Computed values

Al3NiRhCo (#156), in the unit cell of IrRhNiAl3
functional: PBEsol
orientationally averaged ρλ figure of merit: 10.16 10⁻¹⁶ Ω m²
product of resistivity and electron mean free path in the ab plane: 10.05 10⁻¹⁶ Ω m²
(ρλ)_c: 10.40 10⁻¹⁶ Ω m²